We ran r2SCAN+rVV10 on the reaction InCH3(g) + NH2* → NH(InH(CH3))* (insertion in a surface bond) at a surface In atom on H-terminated InN(0001) apart from the reaction site (H adatoms at 0.75 per surface atom, one of them on an adjacent In, 1.30 nm² cell) (remark: the surface rearranged as it relaxed) and found that its product-state bond length of the newly formed In–N bond is 2.01 angstrom and its product-state bond length of the newly formed In–H bond is 2.01 angstrom.